CuAlTe<sub>2</sub> in I-42d, No. 122 by HSE06 → calculated least direct gap 2.26 eV [expt.: band gap 2.06 eV (approximate)]
Cu<sub>2</sub>BeGeSe<sub>4</sub> in I-4, No. 82 by HSE06 → calculated least direct gap 1.45 eV, calculated band gap with spin-orbit coupling 1.31 eV
GeSeS in P2<sub>1</sub>/c, No. 14 by HSE06+D3 → calculated least direct gap 2.73 eV, calculated band gap with spin-orbit coupling 2.71 eV, density 3.81 g/cm³, energy above competing phases 23 meV/atom [expt.: GeSeS (α): density 4 g/cm³]
PbSb<sub>4</sub>Te<sub>7</sub> in P-3m1, No. 164 by HSE06 → calculated least direct gap 0.33 eV, calculated band gap with spin-orbit coupling 0.16 eV